Computed values

mBEEF predicts that Y2Ag2Se3S (Cm) (at 4 GPa) has an atomic volume of 23.9 Å³ per atom.

r2SCANh predicts that rhombohedral thallium bismuth sulfide (TlBiS$_{2}$) (R-3m) (at 2 gigapascals) has a theoretical E$_{g}$ of 0.92 eV. Experimentally, TlBiS2 (R-3m) at ambient pressure has a band gap of 0.4 eV.

DFT (PBEsol) gives tetragonal CuIn$_{2}$ (P4/mmm) a mean density of states in a window of roughly ±0.2 eV centred on E$_{F}$ of 0.346 states/eV per atom, a ⟨v$_{F}$⟩ of 11.52 10⁵ m/s, a ħω_p (directional average) of 8.344 eV, an intraband plasma energy for polarisation parallel to the basal plane of 8.023 eV, a c-axis Drude plasma frequency of 8.952 eV and a ρ × λ (directional average) of 9.072 10⁻¹⁶ Ω m².

PET-OMat-S (machine-learned potential) predicts that trigonal RuV$_{2}$ (P-3m1) (remark: without LO-TO splitting) has a highest-frequency Γ mode without LO–TO splitting of 276 cm-1.

SevenNet-0 (machine-learned potential) predicts that rhombohedral MoTa$_{2}$V$_{3}$ (R-3m) has a C$_{44}$ of 42.99 GPa, a Poisson's ratio (Hill) of 0.402, a longitudinal sound speed in the polycrystalline material of 5.037 km s⁻¹, a polycrystalline transverse sound velocity of 2.036 km s⁻¹ and an elastic Debye temperature θ$_{D}$ of 274.5 K.

vdW-DF-cx predicts that tetragonal CuHfPdSn$_{2}$ (I-4m2) (remark: without LO-TO splitting) has a highest-frequency Γ mode without LO–TO splitting of 233 cm-1.

DFT (PBEsol) predicts that Co5Al4Si (P4/mmm) has a unit cell dimension a of 2.802 angstrom, a c-axis length of 14.12 angstrom, a density of 6.455 g/cm3 and a mean nearest-neighbor separation of 2.413 angstrom.

DFT (r2SCAN) gives rhombohedral ordered Ti$_{0.2}$Zr$_{0.8}$ (R-3m) a mean density of states in a window of roughly ±0.2 eV centred on E$_{F}$ of 1.905 states/eV per atom.